Computed values

Within PBEsol, the band of the antisymmetric deformation of SiH3 bonded to Si (mixed with the scissor of SiH2 bonded to C and Si; 2 modes per cell) at the reacting site after the step Si2H6(g) → Si2H5* + H* (at the two atoms of one dimer (bare Si and bare C)) on clean Si(001)-2×1 (2.4 nm² cell) (remark: the product may have lower forms) is found to have an ω_harm (intensity-weighted mean) of 862 cm-1.